DFT results

| Formula | System | Functional | Remark | Energy of segregation from the same kind of site in bulk CuAl2 to the most stable site (negative if bound) [eV] |
|---|---|---|---|---|
| Ta replacing Cu at the (211) twin in θ-phase CuAl2 | boundary loaded with 1.36 solute atoms per nm² | RPBE | not checked against measurements; may include another fault beside the boundary; a lower, rearranged form isn't counted | -0.75 |